Simulation summary

| Compound | Case | Method | Remark | Energy (enthalpy) relative to AbBcA BaCcB stacking [meV per unit cell] | Distance from the top atomic plane of the lower layer to the bottom atomic plane of the upper layer [Å] |
|---|---|---|---|---|---|
| bilayer of α-In2Se3 (fourfold side up) on α-In2Se3 (fourfold side down) in AbBcA AcBbA stacking | layers pressed together at 8 GPa, registry given from bottom to top, anions as capital letters | r2SCAN+rVV10 | not checked against measurements; a layer's own planes slip at some shifts, so it may keep its form only by symmetry; the stacking is a saddle in r2SCAN+rVV10 once the layers' own planes may shear | 650.62 | 3.188 |